{"compound": "O vacancy with added N near the amorphous HfO2/amorphous In2O3 interface", "system": "0.0 Å into the a-HfO2 from interface 1", "method": "HISS", "remark": "one site in one model; a lower state of another sort isn't counted; a lower structure may be missing; the defect moves or rebonds away from this site; includes a wider rearrangement of the stack; its depth differs with its charge; not checked against measurements", "passivation reaction energy (negative if exothermic) exchanging atoms with N2 molecules (Fermi level at mid-gap of amorphous In2O3) [eV]": 0.82, "passivation reaction energy (negative if exothermic) from NH3, releasing 3/2 H2 (Fermi level at mid-gap of amorphous In2O3) [eV]": 2.04}